CuCaAsF (space group P4/nmm, No. 129) by DFT-r2SCAN → density of states within about 0.4 eV of the Fermi level 0.375 states/eV per atom
Pd3BaGe (space group Imma, No. 74), As atom occupying a Ge lattice site, 1 of 6 replaced by DFT-r2SCAN → density of states within about 0.4 eV of the Fermi level 0.391 states/eV per atom
FeRuCaSi2 (space group I-4m2, No. 119) by DFT-HSE06 → density of states within about 0.4 eV of the Fermi level 0.414 states/eV per atom
CrMoPt2Pd2 (space group Pmm2) by WC → density of states within about 0.4 eV of the Fermi level 0.831 states/eV per atom
Y4SbBi3 (space group P2/c, No. 13) by HSE12s (remark: doubtful) → density of states within about 0.4 eV of the Fermi level 0.099 states/eV per atom
Cr2C (space group R-3m), P substituting for C, 8.33% P by DFT-r2SCAN → density of states within about 0.4 eV of the Fermi level 0.840 states/eV per atom
YbNaCs2Cl6 (space group Fm-3m, No. 225), Ca atom occupying a Na lattice site, 1 of 4 replaced by rev-vdW-DF2 → density of states within about 0.4 eV of the Fermi level 0.373 states/eV per atom
Zn3La2Ba (space group P4/mmm, No. 123), neutral antisite Zn on the La sublattice, 24-atom supercell by BEEF-vdW → density of states within about 0.4 eV of the Fermi level 0.969 states/eV per atom
Al7Ag4 (space group P1, No. 1), neutral Ag-site vacancy (site 4 of 4), 33-atom supercell by DFT-r2SCAN → density of states within about 0.4 eV of the Fermi level 0.316 states/eV per atom
AlNb2 (space group I4/mcm, No. 140), Zn atom occupying an Al lattice site, 1 of 16 replaced by DFT-r2SCAN → density of states within about 0.4 eV of the Fermi level 0.660 states/eV per atom
In4Ir4CaSr (space group Cmmm, No. 65) by DFT-r2SCAN → density of states within about 0.4 eV of the Fermi level 0.470 states/eV per atom, energy of mixing from SrIr2In2 and CaIr2In2 in the I4/mmm structure 1.023 meV/atom
InAu2Sr (space group R-3m, No. 166), Zn atom occupying an In lattice site, 1 of 8 replaced by DFT-r2SCAN → density of states within about 0.4 eV of the Fermi level 0.441 states/eV per atom
W3MoGe2Si6 (space group Pm), neutral Si vacancy (next to 1 Mo, 5 Si and 4 W), 24-atom cell by DFT-PBEsol → density of states within about 0.4 eV of the Fermi level 0.373 states/eV per atom
ZrTi3C2 (space group P-3m1), N substituting for C (next to 6 Ti), 1 in 12 by DFT (LDA) → density of states within about 0.4 eV of the Fermi level 0.881 states/eV per atom
GaIr4La2Si3 (space group P-4m2, No. 115) by DFT-r2SCAN → density of states within about 0.4 eV of the Fermi level 0.521 states/eV per atom
In3Ti4Hf2 (space group C2/m, No. 12), neutral antisite Hf on the Ti sublattice (next to 1 Hf, 6 In and 5 Ti), 27-atom supercell by MS-B86bl → density of states within about 0.4 eV of the Fermi level 0.923 states/eV per atom
Pu4Bi3Sb (space group Pm-3m) by PBEsol+SOC → density of states within about 0.4 eV of the Fermi level 2.765 states/eV per atom, largest spin moment on one atom 4.703 μB, largest orbital moment on one atom, in size 2.988 μB, energy of mixing from PuBi and PuSb in the Fm-3m structure 5.019 meV/atom
A15 trichromium silicide by vdW-DF-cx → density of states within about 0.4 eV of the Fermi level 0.697 states/eV per atom
NiVSi (space group P3m1, No. 156), As atom occupying a Si lattice site (next to 4 Ni), 1 of 12 replaced by DFT-r2SCAN → density of states within about 0.4 eV of the Fermi level 0.629 states/eV per atom, spin polarisation near the Fermi level 14.23 %, net spin moment of the cell 8.445 μB, largest spin moment on one atom 1.064 μB
Pd9CuIn2 (space group P4/mmm), neutral Pd vacancy (site 4 of 4), 24-atom cell by DFT-PBEsol → density of states within about 0.4 eV of the Fermi level 0.798 states/eV per atom
Ti2NbSi2C5 (space group P3m1, No. 156), Ge atom occupying a C lattice site (next to 3 Si and 1 Ti), 1 of 15 replaced by DFT-PBEsol → density of states within about 0.4 eV of the Fermi level 0.309 states/eV per atom
Y2Pt4Al3Ge (space group P-4m2), neutral Al-on-Pt antisite (site 2 of 3), 30-atom cell by vdW-DF-cx → density of states within about 0.4 eV of the Fermi level 0.452 states/eV per atom
MnTiSb (space group Pnma, No. 62) by DFT-r2SCAN (remark: doubtful) → density of states within about 0.4 eV of the Fermi level 0.473 states/eV per atom, spin polarisation near the Fermi level -47.30 %, largest spin moment on one atom 3.527 μB
FeMn7 (space group Fm-3m, No. 225), neutral Fe-site vacancy, 32-atom supercell by DFT (LDA) → density of states within about 0.4 eV of the Fermi level 1.459 states/eV per atom, net spin moment of the cell 0.000 μB, largest spin moment on one atom 0.000 μB